Zn-Si co-doped wurtzite AlN with 25% Zn and 25% Si on the cation sites, unstressed single-domain crystal, disorder represented by a single Al24Zn12Si12N48 quasirandom cell | r2SCAN+rVV10 (remark: not checked against measurements) | elastic constant C11 377 GPa | elastic constant C12 136 GPa | elastic constant C13 108 GPa | elastic constant C33 398 GPa | elastic constant C44 107 GPa
reaction Mo((CH3)3CN)(N(CH3)2)2* → Mo(N(CH3)2)2* + (CH3)3CN* on Mo(321) | r2SCAN+rVV10//rev-vdW-DF2 (remark: the same calculation in rev-vdW-DF2 missed its lab check) | activation barrier from the adsorbed reactant 0.37 eV
baddeleyite-type hafnium oxide, phosphorus at the hafnium position, M_tot = 0 μ_B at q = +1, M_tot = 1 μ_B at q = 0, metastable state at q = 0 | HSE (remark: one charge is never the lowest (negative U)) | mass-weighted displacement ΔQ between the charge states (+1/0) 3.42 amu^½ Å | largest displacement of an atom between the charge states (+1/0) 0.21 Å
amorphous InGaZnO4, reaction Zn-O + HF → Zn-F + H-O of one molecule with one Zn-O bond, mean over 3 typical bonds | rev-vdW-DF2 on r2SCAN+rVV10 geometries (remark: the same calculation in r2SCAN+rVV10 missed its lab check on reaction energies; a learned potential made the glass; the search is unsure in glasses with a metal; many such bonds gave no path; at some sites the attacked bond doesn't fully break; at some sites it includes a lasting rearrangement of the glass) | reaction energy (from the free gas and the empty glass, negative if favourable) 0.12 eV